According to anisotropic Eliashberg theory in r²SCAN, L21 ScCu2Ga has an anisotropic Migdal–Eliashberg critical temperature Tc calculated with r²SCAN of 0.0 K.

At the anisotropic Eliashberg theory in r²SCAN level, C5 Zr6 (C2/m, monoclinic) shows an anisotropic Migdal–Eliashberg critical temperature Tc calculated with r²SCAN of 0.0 K.

According to anisotropic Eliashberg theory in r²SCAN, AgAu7 (Fm-3m) has an anisotropic Migdal–Eliashberg critical temperature Tc calculated with r²SCAN of 0.0 K.

According to anisotropic Eliashberg theory in r²SCAN, YZrN2 (R-3m) has an anisotropic Migdal–Eliashberg critical temperature Tc calculated with r²SCAN of 2.0 K.

At the anisotropic Eliashberg theory in r²SCAN level, N5 Th1 Y4 (I4/m, tetragonal) shows an anisotropic Migdal–Eliashberg critical temperature Tc calculated with r²SCAN of 0.0 K.

At the anisotropic Eliashberg theory in r²SCAN level, Ru1 Tm6 Zn5 (Cmmm, orthorhombic) shows an anisotropic Migdal–Eliashberg critical temperature Tc calculated with r²SCAN of 0.2 K.

According to anisotropic Eliashberg theory in r²SCAN, Ge1 Si7 Ti4 (I212121, orthorhombic) has an anisotropic Migdal–Eliashberg critical temperature Tc calculated with r²SCAN of 0.0 K.

At the anisotropic Eliashberg theory in r²SCAN level, Ba1 Ca1 Cd4 (P6/mmm, hexagonal) shows an anisotropic Migdal–Eliashberg critical temperature Tc calculated with r²SCAN of 1.5 K.

At the anisotropic Eliashberg theory in r²SCAN level, Ge4 Li1 Os1 (I4/mcm, tetragonal) shows an anisotropic Migdal–Eliashberg critical temperature Tc calculated with r²SCAN of 4.8 K.

At the anisotropic Eliashberg theory in r²SCAN level, Ho3Tl4 (R-3) shows an anisotropic Migdal–Eliashberg critical temperature Tc calculated with r²SCAN of 2.9 K.

According to anisotropic Eliashberg theory in r²SCAN, rock-salt HfC (Fm-3m) has an anisotropic Migdal–Eliashberg critical temperature Tc calculated with r²SCAN of 0.0 K.

At the anisotropic Eliashberg theory in r²SCAN level, In3 Zr1 (I4/mmm, tetragonal) shows an anisotropic Migdal–Eliashberg critical temperature Tc calculated with r²SCAN of 0.0 K.

According to anisotropic Eliashberg theory in r²SCAN, TaTc (Pm-3m) has an anisotropic Migdal–Eliashberg critical temperature Tc calculated with r²SCAN of 0.0 K.

At the anisotropic Eliashberg theory in r²SCAN level, C4 Hf1 Nb5 (C2/m, monoclinic) shows an anisotropic Migdal–Eliashberg critical temperature Tc calculated with r²SCAN of 0.3 K.

According to anisotropic Eliashberg theory in r²SCAN, HfPt3 (Pmmn) has an anisotropic Migdal–Eliashberg critical temperature Tc calculated with r²SCAN of 0.0 K.

At the anisotropic Eliashberg theory in r²SCAN level, Ga1 Pt6 Zr1 (P4/mmm, tetragonal) shows an anisotropic Migdal–Eliashberg critical temperature Tc calculated with r²SCAN of 0.0 K.

At the anisotropic Eliashberg theory in r²SCAN level, Au1 Si1 Th1 (P-6m2, hexagonal) shows an anisotropic Migdal–Eliashberg critical temperature Tc calculated with r²SCAN of 6.2 K.

At the anisotropic Eliashberg theory in r²SCAN level, Zr2TaC (R-3m) shows an anisotropic Migdal–Eliashberg critical temperature Tc calculated with r²SCAN of 5.9 K.

According to anisotropic Eliashberg theory in r²SCAN, Ag5 Au4 Sn1 (P-1, triclinic) has an anisotropic Migdal–Eliashberg critical temperature Tc calculated with r²SCAN of 0.0 K.

According to anisotropic Eliashberg theory in r²SCAN, Al1 Nb1 Tc1 (P4/nmm, tetragonal) has an anisotropic Migdal–Eliashberg critical temperature Tc calculated with r²SCAN of 0.0 K.

According to anisotropic Eliashberg theory in r²SCAN, Hg1 S1 Y3 (Pnma, orthorhombic) has an anisotropic Migdal–Eliashberg critical temperature Tc calculated with r²SCAN of 0.0 K.

At the anisotropic Eliashberg theory in r²SCAN level, Ba1 Ge3 Pt1 (I4mm, tetragonal) shows an anisotropic Migdal–Eliashberg critical temperature Tc calculated with r²SCAN of 0.3 K.

According to anisotropic Eliashberg theory in r²SCAN, Ga1 Pd1 (P213, cubic) has an anisotropic Migdal–Eliashberg critical temperature Tc calculated with r²SCAN of 0.0 K.

According to anisotropic Eliashberg theory in r²SCAN, Er3 Tl4 (R-3, rhombohedral) has an anisotropic Migdal–Eliashberg critical temperature Tc calculated with r²SCAN of 3.0 K.

At the anisotropic Eliashberg theory in r²SCAN level, Au2 Hg1 In2 Sn1 (P-4m2, tetragonal) shows an anisotropic Migdal–Eliashberg critical temperature Tc calculated with r²SCAN of 0.4 K.

According to anisotropic Eliashberg theory in r²SCAN, B2 Ni3 Sc1 (Imma, orthorhombic) has an anisotropic Migdal–Eliashberg critical temperature Tc calculated with r²SCAN of 0.0 K.

According to anisotropic Eliashberg theory in r²SCAN, Ga1 Hf2 Sb3 (P-4m2, tetragonal) has an anisotropic Migdal–Eliashberg critical temperature Tc calculated with r²SCAN of 0.5 K.

At the anisotropic Eliashberg theory in r²SCAN level, Ge1 Hf1 Ti2 (Cmcm, orthorhombic) shows an anisotropic Migdal–Eliashberg critical temperature Tc calculated with r²SCAN of 0.3 K.

According to anisotropic Eliashberg theory in r²SCAN, V8Sn (I4/mmm) has an anisotropic Migdal–Eliashberg critical temperature Tc calculated with r²SCAN of 13.7 K.

At the anisotropic Eliashberg theory in r²SCAN level, N3 Sc2 Ti1 (I4/mmm, tetragonal) shows an anisotropic Migdal–Eliashberg critical temperature Tc calculated with r²SCAN of 10.6 K.

At the anisotropic Eliashberg theory in r²SCAN level, Sm3Ir3Zn (Cmcm) shows an anisotropic Migdal–Eliashberg critical temperature Tc calculated with r²SCAN of 2.9 K.

At the anisotropic Eliashberg theory in r²SCAN level, Hf1 In3 O6 (R-3, rhombohedral) shows an anisotropic Migdal–Eliashberg critical temperature Tc calculated with r²SCAN of 5.2 K.